DFT results

(11-20) FrLuS2 surface (P63/mmc), d_slab = 9.9 Å | DFT (PBEsol) | ionization potential: 3.89 eV
(010) Hg5Se3Te2 surface (Imm2), d_slab = 11.1 Å | HSEsol | ionization potential: 5.50 eV
Ag2SiAs2 (I-42d), (110) surface, 12.0 Å film | r²SCAN+D3(BJ)-ATM | ionization potential: 5.17 eV
ZrBrCl (R3m), nanosheet, thickness of 3 layers | HSE06+D3(BJ) (remark: doubtful) | ionization potential: 4.36 eV
MgCdSSe (Cm), (010) surface, 10.4 Å film | HISS | ionization potential: 7.00 eV
FeF2 (C2/m), (110) surface, 6.5 Å film | DFT (PBEsol) (remark: not the ground state) | ionization potential: 4.60 eV
(110) Cu2SnS2Se surface (Cmc21), d_slab = 17.3 Å | HLE17 | ionization potential: 6.28 eV
RbNaMgO2, (001)-oriented film, slab thickness of about 9 Å, indexed in the ordered cell, Rb atoms nearest the surface replaced with K | rVV10 | ionization potential: 3.89 eV
(10-10) PbSe surface (P63/mmc), d_slab = 10.9 Å | hybrid DFT (HSE06) | ionization potential: 4.84 eV
(110) CdZnS2 surface (I-42d), d_slab = 7.9 Å | vdW-DF-cx | ionization potential: 5.93 eV
(010) AgTlS surface (Pnma), d_slab = 6.5 Å | DFT (r2SCAN) | ionization potential: 5.03 eV
(010) YAlO3 surface (Pmc21), d_slab = 11.3 Å | r²SCAN+D3(BJ)-ATM | ionization potential: 6.45 eV
(11-20) Ga3B2P3Sb2 surface (R3m), d_slab = 7.5 Å | DFT (PBEsol) | ionization potential: 4.88 eV
(001) Cd3O2Cl2 surface (P21/c), d_slab = 11.9 Å | DFT (r2SCAN) | ionization potential: 6.57 eV
GeRhTe3 (R-3), nanosheet, thickness of 3 layers | DFT (r2SCAN) | ionization potential: 5.04 eV
HfP2O6F2 (P-3m1), nanosheet, layer number N = 1 | rVV10 | ionization potential: 8.09 eV